crystal  space group  case  method  remark  result
orthorhombic ICl  Cmcm  -  HSE06+D3  without LO-TO splitting  top zone-centre optical mode 282 cm⁻¹
monoclinic Al5N2Sb2P  Cm  -  MACE-MPA-0 (machine-learned potential)  doubtful: it relaxed to a cell whose proportions differ from the given one's by over 8%  formation energy -0.49 eV atom⁻¹
rhombohedral Cd4S3Se  R3m  -  PET-OMAD-S (machine-learned potential)  -  formation energy -0.61 eV atom⁻¹
hexagonal Ni3ZrSi2  P6/mmm  -  HSE06  doubtful  formation energy -0.74 eV atom⁻¹
rhombohedral AlYO3  R-3c  under biaxial strain of +2.4% in the (0001) plane  PET-MAD-S 1.6 (machine-learned potential)  -  E_strained − E_unstrained 17.77 meV per atom; average of the two in-plane principal stresses (tension taken as positive) 11.25 GPa
TaMo5  P4/mmm  -  MS-PBEl  -  volume 15.9 Å^3/atom
rhombohedral SnGe2Si3N8  R-3m  -  LDA  -  B0 253 GPa
LiZn2GaMg  I-4m2  -  HSE06  -  computed band gap Eg 0.00 eV